First-principles data

C7H6ClNO5 in P-1 by r2SCAN+rVV10 shifted to the HSE06 gap => refractive index in the long-wavelength limit 1.80, ε∞ 3.23, refractive index at a wavelength of 589 nm 1.86, birefringence Δn at long wavelengths 0.447, birefringence at 589 nm 0.522, νd 14
pyrite-type MnS2 by r2SCAN shifted to the HSE06 gap => refractive index in the long-wavelength limit 2.70, ε∞ 7.27, refractive index at a wavelength of 589 nm 3.02, direct absorption onset at α = 1 μm⁻¹ 2.40 eV, calculated offset of the absorption onset above the band gap 0.19 eV, direct absorption onset at α = 10 μm⁻¹ 2.60 eV [observed: refractive index = 2.69 (hauerite, at 671 nm), electronic permittivity = 6.139 (hauerite, pyrite type, infrared spectrum)]
KMgCl3 in Pm-3m by r2SCAN shifted to the HSE06 gap => refractive index in the long-wavelength limit 1.66, ε∞ 2.75, refractive index at a wavelength of 589 nm 1.68, νd 50, direct absorption onset at α = 1 μm⁻¹ 6.31 eV, calculated offset of the absorption onset above the band gap 0.48 eV
Hf3N4 in C2/m, monoclinic by r2SCAN shifted to the HSE06 gap => refractive index in the long-wavelength limit 2.81, ε∞ 7.89, refractive index at a wavelength of 589 nm 3.10, birefringence Δn at long wavelengths 0.205, birefringence at 589 nm 0.272, direct absorption onset at α = 1 μm⁻¹ 2.15 eV
SrCu(SeO3)2 in C2/c, monoclinic by r2SCAN shifted to the HSE06 gap => refractive index in the long-wavelength limit 1.80, ε∞ 3.24, refractive index at a wavelength of 589 nm 1.83, birefringence Δn at long wavelengths 0.183, birefringence at 589 nm 0.205, νd 36
Cu3PdCl8 in C2/m, monoclinic by r2SCAN+rVV10 shifted to the HSE06 gap => refractive index in the long-wavelength limit 2.05, ε∞ 4.19, refractive index at a wavelength of 589 nm 2.18, birefringence Δn at long wavelengths 0.539, birefringence at 589 nm 0.712, direct absorption onset at α = 1 μm⁻¹ 2.93 eV
ZnSc2S4 in Pnma, orthorhombic by r2SCAN shifted to the HSE06 gap => refractive index in the long-wavelength limit 2.53, ε∞ 6.41, refractive index at a wavelength of 589 nm 2.73, birefringence Δn at long wavelengths 0.008, birefringence at 589 nm 0.010, direct absorption onset at α = 1 μm⁻¹ 3.08 eV
NaCa2MnBr8 in P2/m, monoclinic by r2SCAN+U+rVV10 shifted to the HSE06 gap => refractive index in the long-wavelength limit 2.05, ε∞ 4.22, refractive index at a wavelength of 589 nm 1.88, birefringence Δn at long wavelengths 0.370, birefringence at 589 nm 0.289, direct absorption onset at α = 1 μm⁻¹ 1.25 eV
Sr2CaNpO6 in P21/c, monoclinic by r2SCAN shifted to the HSE06 gap => refractive index in the long-wavelength limit 1.91, ε∞ 3.66, refractive index at a wavelength of 589 nm 1.95, birefringence Δn at long wavelengths 0.016, birefringence at 589 nm 0.016, νd 38
Sr3AsP2 in P-62m, hexagonal by r2SCAN+rVV10 shifted to the HSE06 gap => refractive index in the long-wavelength limit 2.64, ε∞ 6.95, refractive index at a wavelength of 589 nm 3.16, birefringence Δn at long wavelengths 0.520, birefringence at 589 nm 1.067, direct absorption onset at α = 1 μm⁻¹ 1.92 eV
SrCaCdBiAs in Cmc21, orthorhombic by r2SCAN shifted to the HSE06 gap + SOC => refractive index in the long-wavelength limit 3.39, ε∞ 11.5, refractive index at a wavelength of 589 nm 4.04, birefringence Δn at long wavelengths 0.155, birefringence at 589 nm 0.229, direct absorption onset at α = 1 μm⁻¹ 0.83 eV
TlSr2ScO5 in Ima2 by r2SCAN shifted to the HSE06 gap => refractive index in the long-wavelength limit 2.02, ε∞ 4.08, refractive index at a wavelength of 589 nm 2.11, birefringence Δn at long wavelengths 0.133, birefringence at 589 nm 0.169, direct absorption onset at α = 1 μm⁻¹ 3.09 eV
Cs2PtBr2Cl4 in I4/mmm by r2SCAN+rVV10 shifted to the HSE06 gap => refractive index in the long-wavelength limit 1.96, ε∞ 3.86, refractive index at a wavelength of 589 nm 2.06, birefringence Δn at long wavelengths 0.115, birefringence at 589 nm 0.164, direct absorption onset at α = 1 μm⁻¹ 3.32 eV
ZnPtPuO6 in P-31c by r2SCAN shifted to the HSE06 gap => refractive index in the long-wavelength limit 2.62, ε∞ 6.85, refractive index at a wavelength of 589 nm 3.01, birefringence Δn at long wavelengths 0.424, birefringence at 589 nm 0.745, direct absorption onset at α = 1 μm⁻¹ 2.26 eV
ordered GeSe0.5S0.5 in P21/m, monoclinic by r2SCAN+rVV10 shifted to the HSE06 gap => refractive index in the long-wavelength limit 3.40, ε∞ 11.5, refractive index at a wavelength of 589 nm 4.26, birefringence Δn at long wavelengths 0.070, birefringence at 589 nm 0.377, direct absorption onset at α = 1 μm⁻¹ 1.73 eV
Cs3TlMo2O8 in P-3m1, trigonal by r2SCAN shifted to the HSE06 gap => refractive index in the long-wavelength limit 1.86, ε∞ 3.46, refractive index at a wavelength of 589 nm 1.90, birefringence Δn at long wavelengths 0.013, birefringence at 589 nm 0.010, νd 28